Simulation summary

Compound, Case, Theory, Remark, "Surface reaction energy ΔE, each adsorbate in its own cell [eV]"
HCOOH* + Cl* -> HCOO* + HCl* on Mo (110), -, RPBE//rev-vdW-DF2, not checked against measurements, 1.20
formation of CF2C(O)CHC(CF3)O* and F* from an adsorbed hfac ligand on the Cu(111) facet, hfac: hexafluoroacetylacetonate, RPBE//rev-vdW-DF2, not checked against measurements, 0.69